Calculated properties

Task: estimate the r2SCAN result for a neutral H interstitial in CsSnGaF6 (P1) (27-atom cell, from the pure elements) (remark: doubtful: it includes the strain energy of another functional's geometry).
Answer: formation energy 1.69 eV

Q: What does HSE12 give for the La₂Sb(001) surface (Pnma) (t_film = 21.0 Å) (remark: doubtful: it includes the strain energy of another functional's geometry)?
A: The surface energy is 0.84 J/m².

Task: estimate the r²SCAN+rVV10 result for Pb substituting for Bi in Bi2CuO4 (P4/ncc) (1 in 8) (remark: not the ground state).
Answer: net spin moment of the cell 3 μB and largest spin moment on one atom 0.591 μB

Task: estimate the LDA result for the BrHK₂O(100) surface (P2₁/m) (t_film = 12.6 Å).
Answer: electron affinity 1.52 eV

Q: What does TPSS give for a neutral Ti-on-Ni antisite in BaTiNiP2 (I-4m2) (25-atom cell, from the pure elements) (remark: doubtful: it includes the strain energy of another functional's geometry)?
A: The formation energy is 0.30 eV.

Q: What does r²SCAN+D3(BJ)-ATM give for a neutral Te vacancy (site 1 of 4) in Hg₃SeTe₂ (P3m1) (36-atom cell, chemical potentials of the pure elements) (remark: doubtful: it includes the strain energy of another functional's geometry)?
A: The formation energy is 1.33 eV.

Task: estimate the r2SCAN result for CdCsKSn (Amm2).
Answer: lattice constant a 6.735 Å, lattice constant b 11.58 Å and lattice constant c 8.797 Å

Task: estimate the PBEsol result for Eu replacing Ba (10-fold site) in BaBr₂H (P2/m) (1 out of 8).
Answer: net spin moment of the cell 7 μB and largest spin moment on one atom 6.947 μB

Q: What does HSE06+D3(BJ) give for Hf₂S₄Se₂V (P3̄m1)?
A: The density of states within about 0.4 eV of the Fermi level is 0.091 states/eV per atom, the spin polarisation near the Fermi level is 80.59 % and the largest spin moment on one atom is 1.332 μB.

Task: estimate the PBEsol result for FePPd (P4/nmm).
Answer: bulk modulus 208 GPa

Task: estimate the MACE-MPA-0 (machine-learned potential) result for Mn substituting for Ge in L12 Ni3Ge (Pm-3m) (1 in 8).
Answer: substitution energy 0.68 eV

Task: estimate the r2SCAN result for the CoNiSi₄(100) surface (Pmmn) (t_film = 5.6 Å).
Answer: mean distance to the nearest neighbour 2.290 Å, distance between the film's outermost nuclei 3.859 Å and shortest distance between two atoms 2.277 Å

Task: estimate the r2SCAN result for a neutral Co-on-B antisite defect (9-fold site) in B₃Co₄ (C2/c) (42-atom simulation cell).
Answer: mean outward shift of the defect site's first shell of neighbours 0.130 Å and largest shift of a host atom 0.454 Å

Task: estimate the HSE06 result for Ga substituting for Zn in SrMgZn2F8 (Cmmm) (1 in 8) (remark: doubtful: it includes the strain energy of another functional's geometry).
Answer: substitution energy 1.97 eV

Q: What does r2SCAN give for Cl₆Cs₂MgMn (I4/mmm)?
A: The largest spin moment on one atom is 4.591 μB.

Task: estimate the LDA result for Cu replacing Ni in MnNiPd₆ (P4/mmm) (1 out of 4).
Answer: density of states within about 0.4 eV of the Fermi level 1.342 states/eV per atom, spin polarisation near the Fermi level -9.32 % and largest spin moment on one atom 3.800 μB

Q: What does PBEsol+DMFT give for Ga replacing In in Au₅InMn (P4/mmm) (1 out of 4)?
A: The largest lasting moment of a d shell in the paramagnet is 3.959 μB and the largest instantaneous moment of a d shell is 4.028 μB.

Q: What does PET-OMat-S (machine-learned potential) give for C replacing B (site 1 of 3) in B₄MoNbW₂ (Amm2) (1 out of 12)?
A: The substitution energy is 2.28 eV.

Q: What does r²SCAN+D3(BJ)-ATM give for Se replacing Cl (12-fold site) in Ba₂Cl₆Sr (P6̄2m) (1 out of 36) (remark: doubtful: it includes the strain energy of another functional's geometry)?
A: The substitution energy is 3.61 eV.

Task: estimate the PBEsol result for Mo replacing Hf (3-fold site) in C₂Hf₃Si (P6₃/mmc) (1 out of 18).
Answer: substitution energy 1.38 eV

Q: What does HSEsol+SOC give for a freestanding sheet of GeTe₆Ti (C2/m) (1 layer thick)?
A: The ionization energy is 5.00 eV.

Q: What does HSE06 give for the (101) surface of rutile MoO2 (P42/mnm) (7.8 Å film) (remark: doubtful)?
A: The largest spin moment on one atom is 1.473 μB.

Q: What does r²SCAN+rVV10 give for Au replacing In (site 2 of 2) in gamma-indium monoselenide (dopant: Au, 7.14%)?
A: The lattice constant a is 4.051 Å, the lattice constant c is 24.77 Å, the mean distance from the doped site to its 4 nearest neighbours is 2.576 Å and the change in volume per atom is -0.345 %.

Q: What does PBEsol give for the (100) surface of NbVN2 (Imm2) (8.5 Å film)?
A: The magnetic moment is 0.16 μB per atom.